DFT results

With PBEsol, we obtain for TiPt3Al5 (Imm2) (+2% uniaxial strain along [100]) an electronic density of states near the Fermi level (within about 0.2 eV) of 0.572 states/eV per atom, an elastic strain energy of 3.048 meV per atom and an applied uniaxial stress (σ > 0 for tension) of 3.059 GPa. With PBEsol, we obtain for Ag3SeH (Pm-3m) a lowest q = 0 optical phonon frequency ν_opt (minus sign if imaginary) of -111.9 1/cm. Calculations on UAuGa (P63/mmc) with PBEsol (remark: without LO-TO splitting) yield a top zone-centre optical mode of 169 1/cm. Calculations on Pt3Te2 (R32) (+1.5% biaxial strain in the (11-20) plane) with PET-OMat-S (machine-learned potential) yield a volume per atom of 22.0 Å³ per atom. With SevenNet-l3i5 (machine-learned potential), we obtain for NbMoSi3C5 (R3m) a volume per atom of 11.7 Å³ per atom. With r2SCAN+D3(BJ), we obtain for SiH2Br2 (C2/c) a volume per atom of 22.2 Å³ per atom. Calculations on HfTiW2Si2 (Amm2) with HSE06 yield an enthalpy of formation of -0.16 eV per atom. With BEEF-vdW, we obtain for Cs2MoOBr5 (I4mm) a CBM effective mass of 1.75 m_0. Calculations on Bi12HfO20 (I23) with PBEsol yield a CBM effective mass of 0.49 m_0. With PBEsol, we obtain for VCuCd2 (P4/mmm) (on the lattice of VCuGa2) (remark: doubtful: a control may not isolate what it is meant to, or may not be quite as described) a Voigt–Reuss–Hill shear modulus of 76.79 GPa, an aggregate Young's modulus Y (VRH) of 211.3 GPa, an elastic stiffness c11 of 343.0 GPa, an elastic stiffness c12 of 239.1 GPa, an elastic stiffness c13 of 272.5 GPa and an elastic stiffness c33 of 303.5 GPa. Calculations on YScIn2N4 (I-4m2) with PBEsol (remark: doubtful) yield a harmonic average of the effective mass of holes over crystal directions of 0.798 m_0. Calculations on Mg5SnS4Te2 (P3m1) (on the lattice of Mg5ZnS4Te2) with HSE06 yield an average nearest-neighbor distance ⟨dNN⟩ of 2.490 angstrom and a mean bond length between the Sn site and its 4 nearest neighbours of 2.733 angstrom. Calculations on ScGaAl2O6 (P-3m1) with SevenNet-l3i5+D3(BJ) (machine-learned potential) yield a bulk elastic modulus of 208 GPa. With PBEsol, we obtain for Sc2GeO4 (Fd-3m) (remark: without LO-TO splitting) a top zone-centre optical mode of 561 1/cm. Calculations on CaNiO2 (P4/mmm) with LDA (VWN) (remark: doubtful) yield an average electron speed at the Fermi level of 2.305 10⁵ m/s and a largest atomic spin magnetic moment of 0.342 μ_B. Calculations on Sc5Co4Si (P4/mmm) with r2SCAN (remark: doubtful) yield a spin polarisation in the vicinity of the Fermi level of 21.17 %.